Calculated properties

Crystal  Space group  Functional  Result
KSnAsTe  Pca2<sub>1</sub>  DFT-r2SCAN  volume 36.6 Å³/atom
ThGeS  P4/nmm  r2SCAN+rVV10  formation energy -1.60 eV/atom
CsScSe<sub>2</sub>  R-3m  DFT-HSE06  computed band gap 2.16 eV
bismuth tellurochloride (BiTeCl)  P6<sub>3</sub>mc  DFT-r2SCAN  electronic permittivity 8.31